DFT results

GGA-PBE predicts that MnCoGe2 (Pmn21, No. 31) has a formation energy per atom of -0.10 eV/atom.
r²SCAN predicts that LiScF4 (I-4m2) has a formation energy per atom of -3.85 eV/atom.